DFT results

beta-SiC, Cu-on-Si substitution, 3C polytype, charge -2, spin 1/2, about C1 symmetry, nucleus: Cu with 4 C at 2.01 to 2.04 Å, part of the defect and with the most spin by r2SCAN on HSE06 geometries (remark: not checked against measurements) => nuclear quadrupole coupling constant e²qQ/h of ⁶³Cu 31.9 MHz
α-Al2O3 [R-3c], N on O's site next to interstitial Cu, charge +2, spin 1, about C1 symmetry, nucleus: Cu with 5 O at 1.93 to 2.01 Å, 1 N at 1.94 Å and 2 Al at 2.26 to 2.28 Å, part of the defect and with the most spin by DD-PBE0 on HSE06 geometries (remark: not checked against measurements) => nuclear quadrupole coupling constant e²qQ/h of ⁶³Cu 79.8 MHz